Computed values

We ran DFT-r2SCAN on a Ga atom (neighbours O at 1.84, 1.85, 1.90 and 1.91 Å; nearest metal Zn at 3.07 Å; 2.88 Å from the defect) at interstitial H (charge +1; as a hydroxyl; nearest metals In at 2.4 Å, In at 2.6 Å, Ga at 2.9 Å, Ga at 3.0 Å and Zn at 3.2 Å) in amorphous InGaZnO4 of low density (5.24 g/cm³) (remark: such values missed their lab check; a learned potential made the glass) and found that its ⁷¹Ga NMR quadrupolar coupling parameter C_Q is 28.4 MHz and its quadrupole asymmetry parameter η is 0.26.

We ran RPBE//r2SCAN+rVV10 on the etch step (*Si)2SiCl2 + Cl2(g) → (*Si)SiCl3 + *SiCl (Cl2 breaking the Si-Si back bond; once the site has reacted with 1 Cl2) on Si(100)-(2×1), with one Cl on each dimer atom (1.18 nm² cell) (remark: not checked against measurements; includes the strain of a crowded layer) and found that its adsorption energy before reaction (negative if bound) is 0.14 eV and its ΔE from the separated reactants to the product is -1.48 eV.

When a surface Ru atom (bonded to 3 H and 9 Ru, and to Cl of the adsorbate; 0.1 Å above the adsorbate-free surface's top heavy atom) beside reacted Cl2 (split into 2 × Cl (on Ru)) on Ru(0001)-(1×1)-H with H in all fcc hollows (surface concentration Γ = 0.99 nm⁻²) is calculated with r2SCAN ΔSCF on r2SCAN+rVV10 geometries (remark: other products may be lower), the binding energy of the Ru 3d5/2 photoemission line (zero at the Fermi level, calibrated using one measured line) is 280.00 eV, the Ru 3d5/2 binding energy shift relative to the substrate peak is 0.00 eV, the initial-state Ru 3d5/2 chemical shift referenced to the substrate signal is 0.07 eV and the final-state relaxation term in BE(Ru 3d5/2) − BE(substrate Ru 3d5/2) is -0.07 eV.

When one H2O molecule in glassy Si4O5N2 (site: one cell's bottleneck, ring: 6 Si, 3 N, 3 O, center to nearest atom of undisturbed glass: 1.77 Å, shortest contact: H–N 1.87 Å) is calculated with transition-state theory on r2SCAN+rVV10 (remark: not checked against measurements; a learned potential made the glass; may hold only below about 10^2 Pa; for the intact gas, which may also react with the glass; uncertain by an order of magnitude or more; a real film may be far more permeable), the decadic logarithm of the gas permeability coefficient in mol·m⁻¹·s⁻¹·Pa⁻¹ for that cell at infinite dilution and 25 °C is -24.1.

When the cleavage of the Si–Br bond in SiH(SiH3)2–Br (a cluster model of halogen-etched silicon) by HF in aqueous solution (explicit solvation by 3 extra waters, 1 molar etchant, direct channel, not via an adduct) is calculated with PBE0-D3(BJ)/SMD//B3LYP-D4 (remark: this method missed its lab check; the change with temperature is unreliable; rough, as its top isn't a saddle), the log10 k (Eyring, per bond, k in s⁻¹, 80 °C, 1 M etchant) is 6.8.

When F atom elimination from SFCl upon gas-phase electron capture to leave the SCl⁻ anion is calculated with ωB97M-V//ωB97X-D3(BJ) (remark: not checked against measurements), the thermochemical threshold at 0 K is 1.11 eV.

We ran r2SCAN+rVV10 on an isolated slab with 8 metal-atom layers built from bulk non-polar Pbcn ZrO2 in the (111) orientation (indexed with a = 5.0 Å, b = 5.6 Å, c = 5.2 Å, no adsorbates) (remark: not checked against measurements; the Pbcn crystal isn't quite a minimum; it may have no barrier to the lower form; only metastable) and found that its surface energy σ (mean of both faces) is 1.54 J m-2, its total energy relative to the bulk m-phase (P21/c) is 431.2 meV per cation, its E − E_min (E_min: lowest energy found for this film) is 96 meV per cation and its vacuum-level difference ΔE_vac between the two sides (absolute value) is 0.01 eV.

When the gas-phase electron-impact dissociative ionization B(CF3)2 + e⁻ → CF3⁺ + B(CF3) + 2e⁻ is calculated with B2GP-PLYP-D3(BJ)//ωB97X-D3(BJ) (remark: not checked against measurements), the thermochemical threshold at 0 K is 12.38 eV.

When an isolated slab with 6 metal-atom layers built from bulk non-polar Pbcn HfO2 in the (100) orientation (indexed using lattice constants 4.9 × 5.7 × 5.2 Å, uncoated, variable-cell relaxation in plane, as-cut area basis) is calculated with r2SCAN+rVV10 (remark: not checked against measurements; the k-mesh can miss a band edge), the electron affinity E_vac − E_C (bulk E_C, avg. of both faces) is 2.95 eV.

We ran DFT-HSE06 on a single O2-for-Se substitution in freestanding 1L InSe (remark: not checked against measurements) and found that its E^f[D^0] with O2 gas and solid Se as reservoirs is -2.32 eV.

When a surface Cu atom (bonded to 9 Cu, and to O of the adsorbate; level with the adsorbate-free surface's top heavy atom) beside reacted MoOCl4 (split into Cl3MoO (on Cu) and Cl (on Cu)) on pristine copper (111) substrate (surface concentration Γ = 1.14 nm⁻²) is calculated with RPBE ΔSCF on r2SCAN+rVV10 geometries (remark: its lab check passed, but had no case like this; other products may be lower), the binding energy of the Cu 2p3/2 photoemission line (zero at the Fermi level, calibrated using one measured line) is 932.66 eV and the Cu 2p3/2 binding energy shift relative to the substrate peak is -0.15 eV.

When a C atom (in C6H23HfN6Ti; bonded to 3 H and N; one of 6 alike) of the adsorbed product of the step Hf-N-H* + Ti(NMe2)4 → Hf-N-Ti(NMe2)3* + HNMe2 (earlier: HfCl4 binds at N-H and loses Cl as HCl, then NH3 replaces the grafted group's Cl with NH2, releasing HCl (three times)) on (0001) face of beta-Si3N4 bearing 6.0 NH2 and 6.0 NH species per square nanometre (surface concentration Γ = 0.67 nm⁻²) is calculated with HSE06 ΔSCF on r2SCAN+rVV10 geometries (remark: its lab check passed, but had no case like this; the product may have lower forms), the C 1s XPS binding energy referred to the vacuum level of the surface before adsorption and calibrated to a single measured peak is 288.99 eV.

When a Si atom (bonded to 2 N and 2 C) of intact adsorbed SiMe2(NMe2)2 on pristine iridium (111) substrate (surface concentration Γ = 0.98 nm⁻²) is calculated with RPBE ΔSCF on r2SCAN+rVV10 geometries (remark: not checked against measurements; the hole is probably overscreened in this small cell), the core-level Si 2p3/2 binding-energy shift (relative to Si bonded to 2 N and 2 C in gaseous SiMe2(NMe2)2, after adding the adsorbate-free surface's work function) is 1.25 eV.

When the gas-phase electron-impact dissociative ionization IrO2Cl + e⁻ → O⁺ + IrOCl + 2e⁻ is calculated with r2SCAN-D4//ωB97X-D3(BJ) (remark: not checked against measurements), the thermochemical threshold at 0 K is 18.92 eV.

We ran scalar-relativistic r2SCAN on a single gas-phase pair of neutral W and Au atoms (interaction energy as a fraction of the bare internuclear repulsion, lowest state identified) (remark: not checked against measurements) and found that its V(r)/[Z₁Z₂e²/(4πε₀r)] at a separation of 1 Å is 0.00370.

We ran r2SCAN ΔSCF on r2SCAN+rVV10 geometries on an O atom (bonded to H and S, and to Ti of the surface) of intact adsorbed MeSO3H on clean TiN(100) surface (surface concentration Γ = 0.86 nm⁻²) (remark: its lab check passed, but had no case like this; at best metastable, as a reacted form is lower) and found that its binding energy of the O 1s photoemission line (zero at the Fermi level, calibrated using one measured line) is 535.08 eV.

When the metathesis reaction Zn(C2H5)2 + Si2H6 → ZnH(C2H5) + CH3CH2SiH2SiH3 in the gas phase is calculated with r2SCAN-D4//ωB97X-D3(BJ) (remark: not checked against measurements), the enthalpic barrier at 298 K from infinitely separated reactants along the singlet reaction path is 108.8 kJ mol⁻¹.

We ran HSE06 ΔSCF on r2SCAN geometries on an In atom (with a share of the trapped electrons; neighbours O at 2.07, 2.11 and 2.16 Å; nearest metal In at 2.69 Å; 4.13 Å from the defect) at interstitial H (charge -1; as a hydroxyl; nearest metals In at 2.4 Å, In at 2.4 Å, In at 2.5 Å, In at 2.9 Å and Ga at 3.0 Å) in amorphous phase of In-Ga-Zn-O with 4:1:1 cation stoichiometry (remark: not checked against measurements; a learned potential made the glass; metals trap two of the electrons, and in HSE06 such forms are almost never as stable as charge +1; includes a lasting rearrangement of the glass; without the cell's charged background, about 0.2 eV higher per unit of positive charge) and found that its In 3d BE shift vs. mean In BE of the defect-free film is -0.06 eV.

We ran DD-PBE0 on H interstitial in amorphous In-Ga-Zn-O (In:Ga:Zn = 5:1:3) (independent structural model 3 with 168 atoms) (remark: a learned potential made the glass; not checked against measurements) and found that its thermodynamic transition level (+1/-1) below E_C (most favorable site per charge state, only hydride configurations at q = -1) is -0.99 eV and its defect level +1/-1 below E_C (positive = below the CBM), with each charge state at its minimum-energy site is -0.77 eV.

When H trapped at a vacancy in W (space group Im-3m) (H next to 5 W) is calculated with DFT-r2SCAN, the H Bader charge is -0.39 e and the hydrogen atomic volume V from Bader partitioning is 4.9 Å^3.

When Zn in place of one Al atom in the top plane of the Al-terminated Al3Ti(110) surface is calculated with rev-vdW-DF2 (remark: this method missed its lab check on pure metals), the energy to replace one aluminum atom with zinc using the elemental solids as reservoirs is 0.27 eV and the energy of segregation from the corresponding site 5.4 Å deep to this site (negative if favorable) is -0.21 eV.

When a Mo atom (bonded to 5 Cl, and to Al of the surface) of intact adsorbed MoCl5 on clean RuAl(110) surface (surface concentration Γ = 1.00 nm⁻²) is calculated with r2SCAN+rVV10 (remark: at best metastable, as a reacted form is lower), the distance from Mo to its nearest bonded Cl neighbour is 2.35 angstrom, the longest Mo–Cl bond is 2.45 angstrom, the Mo–Al(surf) bond length is 2.58 angstrom and the perpendicular height above the outermost heavy atom of the adsorbate-free substrate is 2.3 angstrom.

When MoCl5 adsorbed on a full inhibitor layer of butylphosphonic acid (bound by BuPO3H2 → PC4H10O3* + ½ H2; 5.9 per nm²) on clean (110) surface of molybdenum (cell footprint 1.54 nm²) is calculated with transition-state theory on rev-vdW-DF2//r2SCAN+rVV10 (remark: not checked against measurements; each molecule is taken to wait as the bound ion; the adsorbed precursor is ionized, so this holds only at about one per cell; with estimated vibrations), the Arrhenius activation energy of molecular desorption at 400 °C is 1.17 eV, the log10 of the molecular desorption rate constant in s⁻¹ at 250 °C is 5.5, the log10 of the molecular desorption rate constant in s⁻¹ at 400 °C is 8.1 and the log10 of the molecular desorption rate constant in s⁻¹ at 550 °C is 9.6.

When the adsorbed product of the step O-H* + O-Ti(NMe2)3* → (O)2Ti(NMe2)2* + HNMe2 (earlier: Ti(NMe2)4 binds at O-H and loses NMe2 as HNMe2) on hydroxylated (001) surface of anatase TiO2 with 4.7 terminal OH groups per nm² (surface concentration Γ = 0.78 nm⁻²) is calculated with r2SCAN on r2SCAN+rVV10 geometries (remark: the real surface's full reconstruction is left out; the product may have lower forms), the E_vac(with adsorbate) − E_vac(without adsorbate) is -1.00 eV.